DFT results

VWPt2 (Cmmm) was studied in r²SCAN, where its average spin moment per V atom including induced moments equals 1 Bohr magnetons. ordered Ga₀.₇₅Al₀.₂₅N (Pm) was studied in r²SCAN, where its VB1–VB2 splitting equals 0.01 eV.